RPBE on rescaled r²SCAN geometries predicts that a free-standing 0.39 nm thick (111) film of HfN [Fm-3m] (3 atomic layers, both faces Hf-terminated) (remark: not checked against measurements) has an excess energy with respect to bulk at 0 K with metallic hafnium as the reference for surplus atoms of 0.661 eV atom⁻¹ and an E_excess/A_nominal at 0 K (surplus atoms vs. metallic Hf) of 1.77 J/m^2.
RPBE on rescaled PBEsol geometries gives a freestanding nanowire (growth direction [111], diameter 0.47 nm) of Ni [Fm-3m, cubic] (10 atoms/cell) (remark: not checked against measurements) a per-atom excess energy E_exc vs. bulk (0 K) of 1.214 eV atom⁻¹ and an excess energy normalized by the nominal surface area at 0 K of 2.09 J/m^2.
r²SCAN gives a free-standing 0.74 nm diameter [100] nanowire of TaN [Fm-3m] (18 atoms per repeat, as Ta9N9) (remark: not checked against measurements) a per-atom excess energy E_exc vs. bulk (0 K) of 0.579 eV atom⁻¹ and an excess energy normalized by the nominal surface area at 0 K of 1.62 J/m^2.
r²SCAN gives an isolated 0.64 nm thick (110) slab of OsAl [Pm-3m, cubic] (3-atomic-layer-thick film) (remark: not checked against measurements) a per-atom excess energy E_exc vs. bulk (0 K) of 0.694 eV atom⁻¹ and an excess energy normalized by the nominal surface area at 0 K of 2.62 J/m^2.
PBEsol on rescaled r²SCAN geometries predicts that an isolated 0.84 nm thick (110) slab of ZrSi2 [Cmcm, orthorhombic] (14 atomic planes, both surfaces truncated at the Si plane 0.37 Å above the next Si plane) (remark: not checked against measurements) has a per-atom excess energy E_exc vs. bulk (0 K, extra atoms vs. diamond Si) of 0.448 eV atom⁻¹ and an E_excess/A_nominal at 0 K (surplus atoms vs. diamond Si) of 1.82 J/m^2.
r²SCAN predicts that a free-standing 0.63 nm diameter [0001] nanowire of Pd2Al3 [P-3m1] (10 atoms per repeat, as Al6Pd4) (remark: not checked against measurements) has a per-atom excess energy E_exc vs. bulk (0 K) of 1.072 eV atom⁻¹ and an excess energy normalized by the nominal surface area at 0 K of 1.69 J/m^2.
r²SCAN gives an isolated 1.73 nm thick (111) slab of AuAl2 [Fm-3m, cubic] (15-atomic-layer slab, Al-terminated on both sides, unrelaxed spacing of 0.87 Å to the subsurface Au layer) (remark: not checked against measurements) a per-atom excess energy E_exc vs. bulk (0 K) of 0.158 eV atom⁻¹ and an excess energy normalized by the nominal surface area at 0 K of 1.21 J/m^2.
r²SCAN gives a freestanding nanowire (growth direction [110], diameter 2.29 nm) of Ag [Fm-3m, cubic] (69 atoms/cell) (remark: not checked against measurements) a per-atom excess energy E_exc vs. bulk (0 K) of 0.190 eV atom⁻¹ and an excess energy normalized by the nominal surface area at 0 K of 1.01 J/m^2.
PBEsol on rescaled r²SCAN geometries gives an isolated 4.1 nm thick (001) slab of TaAs [I4_1md, tetragonal] (28-atomic-layer slab, asymmetrically terminated, topmost layer Ta) (remark: not checked against measurements; the relaxation wasn't fully converged) a per-atom excess energy E_exc vs. bulk (0 K) of 0.125 eV atom⁻¹ and an excess energy normalized by the nominal surface area at 0 K of 2.39 J/m^2.
PBEsol on rescaled r²SCAN geometries gives a freestanding nanowire (growth direction [10-10], diameter 0.65 nm) of Pt2Al3 [P-3m1, trigonal] (Al9Pt6 per period, 15 atoms in total) (remark: not checked against measurements; partly reconstructed from the ideal cut) a per-atom excess energy E_exc vs. bulk (0 K) of 1.098 eV atom⁻¹ and an excess energy normalized by the nominal surface area at 0 K of 1.79 J/m^2.
RPBE on rescaled r²SCAN geometries predicts that an isolated 1.2 nm thick (11-20) slab of Ni2Al3 [P-3m1, trigonal] (6-atomic-layer-thick film) (remark: not checked against measurements) has a per-atom excess energy E_exc vs. bulk (0 K) of 0.221 eV atom⁻¹ and an excess energy normalized by the nominal surface area at 0 K of 1.52 J/m^2.
PBEsol on rescaled r²SCAN geometries predicts that a free-standing 1.91 nm thick (100) film of OsSi [Pm-3m] (13 atomic layers, both faces Si-terminated) (remark: not checked against measurements) has a per-atom excess energy E_exc vs. bulk (0 K, extra atoms vs. diamond Si) of 0.181 eV atom⁻¹ and an E_excess/A_nominal at 0 K (surplus atoms vs. diamond Si) of 2.19 J/m^2.